Calculated properties

| compound | symmetry | case | theory | remark | result |
|---|---|---|---|---|---|
| CdAs₂ | No. 98 | conduction-band electrons | HSE06 with spin–orbit coupling | - | absolute Seebeck coefficient S(T = 600 K) at doping level N = 1e+18 cm⁻³ -456 uV/K; absolute Seebeck coefficient S(T = 600 K) at doping level N = 1e+19 cm⁻³ -265 uV/K; absolute Seebeck coefficient S(T = 600 K) at doping level N = 1e+20 cm⁻³ -109 uV/K |
| Ga₄SnO₈ | No. 12 | p-type conduction | HSE06 with spin–orbit coupling | - | absolute Seebeck coefficient S(T = 600 K) at doping level N = 1e+18 cm⁻³ 777 uV/K; absolute Seebeck coefficient S(T = 600 K) at doping level N = 1e+19 cm⁻³ 579 uV/K; absolute Seebeck coefficient S(T = 600 K) at doping level N = 1e+20 cm⁻³ 380 uV/K; absolute Seebeck coefficient S(T = 600 K) at doping level N = 1e+21 cm⁻³ 182 uV/K |
| zincblende MgS | - | conduction-band electrons | HSE06 with spin–orbit coupling | - | absolute Seebeck coefficient S(T = 600 K) at doping level N = 1e+18 cm⁻³ -418 uV/K; absolute Seebeck coefficient S(T = 600 K) at doping level N = 1e+19 cm⁻³ -228 uV/K; absolute Seebeck coefficient S(T = 600 K) at doping level N = 1e+20 cm⁻³ -102 uV/K |
| tetragonal CsAuBr3 perovskite | I4/mmm | holes | HSE06 with spin–orbit coupling | - | absolute Seebeck coefficient S(T = 600 K) at doping level N = 1e+18 cm⁻³ 546 uV/K; absolute Seebeck coefficient S(T = 600 K) at doping level N = 1e+19 cm⁻³ 357 uV/K; absolute Seebeck coefficient S(T = 600 K) at doping level N = 1e+20 cm⁻³ 176 uV/K; absolute Seebeck coefficient S(T = 600 K) at doping level N = 1e+21 cm⁻³ 54 uV/K |
| Sr₄LaO(BO₃)₃ | No. 8 | p-type conduction | HSE06 with spin–orbit coupling | - | absolute Seebeck coefficient S(T = 600 K) at doping level N = 1e+18 cm⁻³ 762 uV/K; absolute Seebeck coefficient S(T = 600 K) at doping level N = 1e+19 cm⁻³ 564 uV/K; absolute Seebeck coefficient S(T = 600 K) at doping level N = 1e+20 cm⁻³ 366 uV/K; absolute Seebeck coefficient S(T = 600 K) at doping level N = 1e+21 cm⁻³ 171 uV/K |
| Cu₂ScInO₄ | No. 164 | p-type conduction | HSE06 with spin–orbit coupling | - | absolute Seebeck coefficient S(T = 600 K) at doping level N = 1e+18 cm⁻³ 839 uV/K; absolute Seebeck coefficient S(T = 600 K) at doping level N = 1e+19 cm⁻³ 640 uV/K; absolute Seebeck coefficient S(T = 600 K) at doping level N = 1e+20 cm⁻³ 442 uV/K; absolute Seebeck coefficient S(T = 600 K) at doping level N = 1e+21 cm⁻³ 244 uV/K |
| AgZnVO₄ | No. 82 | conduction-band electrons | HSE06 with spin–orbit coupling | - | absolute Seebeck coefficient S(T = 600 K) at doping level N = 1e+18 cm⁻³ -654 uV/K; absolute Seebeck coefficient S(T = 600 K) at doping level N = 1e+19 cm⁻³ -456 uV/K; absolute Seebeck coefficient S(T = 600 K) at doping level N = 1e+20 cm⁻³ -264 uV/K; absolute Seebeck coefficient S(T = 600 K) at doping level N = 1e+21 cm⁻³ -113 uV/K |
| Y₂Se₃ | No. 12 | conduction-band electrons | r2SCAN with spin–orbit coupling | - | absolute Seebeck coefficient S(T = 600 K) at doping level N = 1e+18 cm⁻³ -587 uV/K; absolute Seebeck coefficient S(T = 600 K) at doping level N = 1e+19 cm⁻³ -390 uV/K; absolute Seebeck coefficient S(T = 600 K) at doping level N = 1e+20 cm⁻³ -203 uV/K; absolute Seebeck coefficient S(T = 600 K) at doping level N = 1e+21 cm⁻³ -56 uV/K |
| Bi2Cu2O2TeS | P4mm | electrons | r2SCAN with spin–orbit coupling | The undoped crystal's own electrons and holes change the coefficient by 10 μV/K or more up to 10¹⁹ per cm³ at 300 K, up to 10²⁰ at 600 K and up to 10²⁰ at 900 K, and the second set's often at heavier doping and lower temperature too. Those values, of which some even have their sign reversed, hang on the gap, and on giving electrons and holes the same relaxation time. r2SCAN usually makes a gap too narrow. HSE06 gives these bands a gap of 0.27 eV | absolute Seebeck coefficient S(T = 600 K) at doping level N = 1e+18 cm⁻³ 26 uV/K; absolute Seebeck coefficient S(T = 600 K) at doping level N = 1e+19 cm⁻³ 11 uV/K; absolute Seebeck coefficient S(T = 600 K) at doping level N = 1e+20 cm⁻³ -81 uV/K; absolute Seebeck coefficient S(T = 600 K) at doping level N = 1e+21 cm⁻³ -70 uV/K |
| Mg₄Se₃S | No. 221 | p-type conduction | r2SCAN with spin–orbit coupling | - | absolute Seebeck coefficient S(T = 600 K) at doping level N = 1e+18 cm⁻³ 680 uV/K; absolute Seebeck coefficient S(T = 600 K) at doping level N = 1e+19 cm⁻³ 483 uV/K; absolute Seebeck coefficient S(T = 600 K) at doping level N = 1e+20 cm⁻³ 290 uV/K; absolute Seebeck coefficient S(T = 600 K) at doping level N = 1e+21 cm⁻³ 132 uV/K |
| cubic Be₃N₂ | - | p-type conduction | r2SCAN with spin–orbit coupling | - | absolute Seebeck coefficient S(T = 600 K) at doping level N = 1e+18 cm⁻³ 735 uV/K; absolute Seebeck coefficient S(T = 600 K) at doping level N = 1e+19 cm⁻³ 537 uV/K; absolute Seebeck coefficient S(T = 600 K) at doping level N = 1e+20 cm⁻³ 340 uV/K; absolute Seebeck coefficient S(T = 600 K) at doping level N = 1e+21 cm⁻³ 154 uV/K |
| Be2SnGeP4 | I-4 | electrons | r2SCAN with spin–orbit coupling | - | absolute Seebeck coefficient S(T = 600 K) at doping level N = 1e+18 cm⁻³ -554 uV/K; absolute Seebeck coefficient S(T = 600 K) at doping level N = 1e+19 cm⁻³ -358 uV/K; absolute Seebeck coefficient S(T = 600 K) at doping level N = 1e+20 cm⁻³ -183 uV/K; absolute Seebeck coefficient S(T = 600 K) at doping level N = 1e+21 cm⁻³ -85 uV/K |
| Al2TeO6 | P42/mnm | holes | r2SCAN with spin–orbit coupling | - | absolute Seebeck coefficient S(T = 600 K) at doping level N = 1e+18 cm⁻³ 625 uV/K; absolute Seebeck coefficient S(T = 600 K) at doping level N = 1e+19 cm⁻³ 427 uV/K; absolute Seebeck coefficient S(T = 600 K) at doping level N = 1e+20 cm⁻³ 236 uV/K; absolute Seebeck coefficient S(T = 600 K) at doping level N = 1e+21 cm⁻³ 81 uV/K |
| InRhO3 | Pnma | electrons | r2SCAN with spin–orbit coupling | The undoped crystal's own electrons and holes change the coefficient by 10 μV/K or more up to 10¹⁹ per cm³ at 900 K, and the second set's often at heavier doping and lower temperature too. Those values hang on the gap, and on giving electrons and holes the same relaxation time. r2SCAN usually makes a gap too narrow. HSE06 gives these bands a gap of 2.17 eV | absolute Seebeck coefficient S(T = 600 K) at doping level N = 1e+18 cm⁻³ -710 uV/K; absolute Seebeck coefficient S(T = 600 K) at doping level N = 1e+19 cm⁻³ -515 uV/K; absolute Seebeck coefficient S(T = 600 K) at doping level N = 1e+20 cm⁻³ -330 uV/K; absolute Seebeck coefficient S(T = 600 K) at doping level N = 1e+21 cm⁻³ -168 uV/K |
| RuP₃ | No. 2 | p-type conduction | r2SCAN with spin–orbit coupling | The undoped crystal's own electrons and holes change the coefficient by 10 μV/K or more up to 10¹⁸ per cm³ at 900 K, and the second set's often at heavier doping and lower temperature too. Those values hang on the gap, and on giving electrons and holes the same relaxation time. r2SCAN usually makes a gap too narrow. HSE06 gives these bands a gap of 1.91 eV | absolute Seebeck coefficient S(T = 600 K) at doping level N = 1e+18 cm⁻³ 714 uV/K; absolute Seebeck coefficient S(T = 600 K) at doping level N = 1e+19 cm⁻³ 516 uV/K; absolute Seebeck coefficient S(T = 600 K) at doping level N = 1e+20 cm⁻³ 321 uV/K; absolute Seebeck coefficient S(T = 600 K) at doping level N = 1e+21 cm⁻³ 144 uV/K |
| C8H6CdClN3O3S | P21 | electrons | HSE06 with spin–orbit coupling | The electrons are so heavy that they may hop rather than move in bands, which the calculation assumes | absolute Seebeck coefficient S(T = 600 K) at doping level N = 1e+18 cm⁻³ -783 uV/K; absolute Seebeck coefficient S(T = 600 K) at doping level N = 1e+19 cm⁻³ -585 uV/K; absolute Seebeck coefficient S(T = 600 K) at doping level N = 1e+20 cm⁻³ -386 uV/K; absolute Seebeck coefficient S(T = 600 K) at doping level N = 1e+21 cm⁻³ -180 uV/K |
| CdSnGeAsP | P1 | holes | r2SCAN with spin–orbit coupling | The undoped crystal's own electrons and holes change the coefficient by 10 μV/K or more up to 10²⁰ per cm³ at 300 K, up to 10²⁰ at 600 K and up to 10²⁰ at 900 K, and the second set's often at heavier doping and lower temperature too. Those values, of which some even have their sign reversed, hang on the overlap, and on giving electrons and holes the same relaxation time. r2SCAN can close a real gap. HSE06 gives these bands a gap of 0.04 eV | absolute Seebeck coefficient S(T = 600 K) at doping level N = 1e+18 cm⁻³ -37 uV/K; absolute Seebeck coefficient S(T = 600 K) at doping level N = 1e+19 cm⁻³ -30 uV/K; absolute Seebeck coefficient S(T = 600 K) at doping level N = 1e+20 cm⁻³ 39 uV/K; absolute Seebeck coefficient S(T = 600 K) at doping level N = 1e+21 cm⁻³ 63 uV/K |
| RbNdTa2O7 | P4/mmm | holes | HSE06 | - | absolute Seebeck coefficient S(T = 600 K) at doping level N = 1e+18 cm⁻³ 759 uV/K; absolute Seebeck coefficient S(T = 600 K) at doping level N = 1e+19 cm⁻³ 561 uV/K; absolute Seebeck coefficient S(T = 600 K) at doping level N = 1e+20 cm⁻³ 364 uV/K; absolute Seebeck coefficient S(T = 600 K) at doping level N = 1e+21 cm⁻³ 178 uV/K |
| Ag3BO3 | R-3c | electrons | r2SCAN with spin–orbit coupling | - | absolute Seebeck coefficient S(T = 600 K) at doping level N = 1e+18 cm⁻³ -516 uV/K; absolute Seebeck coefficient S(T = 600 K) at doping level N = 1e+19 cm⁻³ -320 uV/K; absolute Seebeck coefficient S(T = 600 K) at doping level N = 1e+20 cm⁻³ -141 uV/K |
| Li₃As | No. 194 | conduction-band electrons | r2SCAN with spin–orbit coupling | The undoped crystal's own electrons and holes change the coefficient by 10 μV/K or more up to 10¹⁸ per cm³ at 900 K, and the second set's often at heavier doping and lower temperature too. Those values hang on the gap, and on giving electrons and holes the same relaxation time. r2SCAN usually makes a gap too narrow. HSE06 gives these bands a gap of 1.08 eV | absolute Seebeck coefficient S(T = 600 K) at doping level N = 1e+18 cm⁻³ -492 uV/K; absolute Seebeck coefficient S(T = 600 K) at doping level N = 1e+19 cm⁻³ -297 uV/K; absolute Seebeck coefficient S(T = 600 K) at doping level N = 1e+20 cm⁻³ -123 uV/K |
| CaCd₂As₂ | No. 164 | p-type conduction | HSE06 with spin–orbit coupling | - | absolute Seebeck coefficient S(T = 600 K) at doping level N = 1e+18 cm⁻³ 547 uV/K; absolute Seebeck coefficient S(T = 600 K) at doping level N = 1e+19 cm⁻³ 352 uV/K; absolute Seebeck coefficient S(T = 600 K) at doping level N = 1e+20 cm⁻³ 173 uV/K; absolute Seebeck coefficient S(T = 600 K) at doping level N = 1e+21 cm⁻³ 62 uV/K |
| LBO (LiB₃O₅) | - | conduction-band electrons | r2SCAN with spin–orbit coupling | - | absolute Seebeck coefficient S(T = 600 K) at doping level N = 1e+18 cm⁻³ -677 uV/K; absolute Seebeck coefficient S(T = 600 K) at doping level N = 1e+19 cm⁻³ -480 uV/K; absolute Seebeck coefficient S(T = 600 K) at doping level N = 1e+20 cm⁻³ -296 uV/K; absolute Seebeck coefficient S(T = 600 K) at doping level N = 1e+21 cm⁻³ -146 uV/K |
| C₆H₆BrCdNO₃ | No. 2 | conduction-band electrons | r2SCAN with spin–orbit coupling | The electrons are so heavy that they may hop rather than move in bands, which the calculation assumes | absolute Seebeck coefficient S(T = 600 K) at doping level N = 1e+18 cm⁻³ -717 uV/K; absolute Seebeck coefficient S(T = 600 K) at doping level N = 1e+19 cm⁻³ -519 uV/K; absolute Seebeck coefficient S(T = 600 K) at doping level N = 1e+20 cm⁻³ -320 uV/K; absolute Seebeck coefficient S(T = 600 K) at doping level N = 1e+21 cm⁻³ -114 uV/K |
| PrCuSn | No. 194 | conduction-band electrons | HSE06 | - | absolute Seebeck coefficient S(T = 600 K) at doping level N = 1e+18 cm⁻³ -15 uV/K; absolute Seebeck coefficient S(T = 600 K) at doping level N = 1e+19 cm⁻³ -15 uV/K; absolute Seebeck coefficient S(T = 600 K) at doping level N = 1e+20 cm⁻³ -15 uV/K; absolute Seebeck coefficient S(T = 600 K) at doping level N = 1e+21 cm⁻³ -18 uV/K |